Computed values

At the DFT-HSE06 level, an N vacancy with added H near the interface of SiO2 on the polar faces of GaN (3.9 Å into the GaN from interface 1, the Ga face, (0001), of GaN against SiO2) (remark: one site in one model; the passivant doesn't stay bonded at the defect; not checked against measurements) shows a H binding energy (positive if bound) relative to interstitial H 4.8 Å into GaN, Fermi level at the GaN VBM of -0.21 eV and an energy gained by moving H from an interstitial site 4.8 Å into GaN to the bound site, E<sub>F</sub> at the gap centre of GaN of 0.83 eV.